DFT results

NaCaAlH6 (F-43m) by DFT-r2SCAN -> directionally averaged hole effective mass (harmonic mean) 0.569 m₀
Sr2SH2 (I4/mmm) by DFT-r2SCAN (remark: doubtful) -> directionally averaged hole effective mass (harmonic mean) 1.257 m₀